Simulation summary

Pt7Cu (Fm-3m), (110) surface, ending in half a plane of Pt over Pt3Cu by r2SCAN → surface energy γ 1.98 J/m2
YBi2Cu2O4Se2 (I4/mmm), (001) surface, ending in Se over 2 Cu and, on the other side, ending in Bi over 2 O by r2SCAN → γ_avg 0.59 J/m2, mean direction-averaged surface stress (tensile positive) -0.8 N/m
monoclinic In5Bi3S12 (C2/m, #12), In vacancy, 2c site (0, 0, 0.5), most favorable growth conditions for this defect by r²SCAN with HSE06 band edges (remark: further charges may be stable) → formation energy with the Fermi level at midgap 0.91 eV
monoclinic ZnCd2Te3 (Cc, #9), F dopant on a Te site, 4a (0.14, 0.08, 0.38) by HSE06 → charge-state transition level (+1/-1) referenced to the VBM 1.23 eV, charge-state transition level (+1/-1) under the CBM 0.53 eV
ZrTi2N4 (Cmcm), (130) surface, ending in ZrN over 2 N by r2SCAN → tensile surface stress τ averaged over in-plane directions 1.9 N/m
tetragonal Ge3O4 (P4_2/mbc, #135), O vacancy, at (x, y, z) = (0.33, 0.83, 0.25), Wyckoff 8g by r²SCAN with HSE06 band edges (remark: further charges may be stable) → charge-state transition level (+2/+1) referenced to the VBM 0.74 eV, charge-state transition level (+2/+1) under the CBM 2.44 eV, charge-state transition level (+1/0) referenced to the VBM 1.14 eV, charge-state transition level (+1/0) under the CBM 2.04 eV, charge-state transition level (0/-1) referenced to the VBM 2.20 eV, charge-state transition level (0/-1) under the CBM 0.98 eV
tetragonal W3B2(201) surface (P4/mbm, #127), B-terminated, with W beneath by r2SCAN → outward relaxation of surface B atoms relative to the slab center -0.10 Å
R-niobium pentoxide (C2/m, #12), O vacancy, 4i site at (0.15, 0, 0.51), under the growth conditions most favorable for the defect by r²SCAN with HSE06 band edges (remark: further charges may be stable) → formation energy with the Fermi level at midgap -1.31 eV
monoclinic Mg3Te2Se (Cc, #9), N dopant on a Se site by r²SCAN+rVV10 with HSE06 band edges (remark: further charges may be stable) → E_ZPL (electron capture, initial charge 0) 2.53 eV, E_rel (e⁻ capture at q = 0) 0.49 eV, average phonon energy for electron capture in charge state 0 25 meV, lower bound to the Huang-Rhys S factor for electron capture at a centre in charge state 0 19.4, classical electron capture barrier for charge state 0 2.15 eV, luminescence peak if a centre of charge 0 captures an electron radiatively 2.05 eV
Ta6Fe7 (R-3m), (0001) surface, ending in Ta over Fe by r2SCAN → E_vac − E_F 4.42 eV
double perovskite IrLa2LiO6(011) surface, O-terminated, with La beneath, from the bulk band edges by HSE06 → ionisation energy 4.84 eV
hardystonite (ZnCa2Si2O7), (100) surface plane, O-terminated, with Ca beneath, from the bulk band edges by r2SCAN → ionisation energy 7.43 eV
hexagonal Ru3Mo (P-6m2, #187), dilute-limit Si incorporation by r2SCAN (remark: it replaces Mo; with a chemical potential of 0.0 eV for the replaced atom) → solution energy referenced to the solute's elemental chemical potential -1.12 eV
tetragonal RhBaB (P4/nmm, #129) by r²SCAN+rVV10 → enthalpy of formation -0.47 eV per atom
monoclinic Y2Ba2O5 (C2/m, #12), Ba antisite on the Y site by r²SCAN with HSE06 band edges (remark: further charges may be stable) → photoluminescence linewidth at room temperature for recombination of a conduction-band electron with the defect in charge state 0 0.62 eV
hexagonal GaCaGe (P6_3/mmc, #194), Ca_{i} diffusion, path: the easiest by r²SCAN on a learned potential's paths → migration energy 0.81 eV
Ca0.5Sr0.5SiO3 (P-1, #2), random mixed crystal by HSE06 → calculated band gap E_g 6.33 eV
monoclinic hafnium oxide, La–S complex (La_{Hf}–S_{O}) by HSE06 (remark: La_Hf–S_O(+5) may not be converged; the host may rearrange around La_Hf–S_O(+5); a level of La_Hf–S_O may be missing) → net magnetic moment of the defect with charge +5 0 μ_B
orthorhombic Nb8BaO14(110) surface (Pbam, #55), Nb-terminated, with 2 O beneath, from the bulk band edges by r2SCAN → EA 4.25 eV
Mg2Cd3TeS4 (I-4m2), (1110) surface, ending in CdS over Mg by r²SCAN+rVV10 → tensile surface stress τ averaged over in-plane directions 0.2 N/m
orthorhombic rubidium triiodide (Pnma, #62), Se dopant on an I site, 4c site (0.13, 0.25, 0.54), in equilibrium with the host's decomposition products by r²SCAN+rVV10 with HSE06 band edges → formation energy with the Fermi level at midgap 0.75 eV
trigonal MnZnS2(10-10) surface (P3m1, #156), MnS-terminated, with ZnS beneath, from the bulk band edges by r2SCAN → ionisation energy 5.85 eV
cubic RuZrBa2O6 (Fm-3m, #225), dilute-limit Cu incorporation by r2SCAN (remark: it replaces Zr; with a chemical potential of -9.59 eV for the replaced atom) → solution energy referenced to the solute's elemental chemical potential -1.40 eV
cubic strontium germanate(110) surface (Pm-3m, #221), terminated by a half layer of O, with SrGeO beneath by r2SCAN → surface energy γ 1.29 J/m2